With DFT (PBEsol), we obtain for Al2Pt3Sr (No. 191) (r2SCAN structure) an average Fermi velocity of 9.75 ×10⁵ m/s.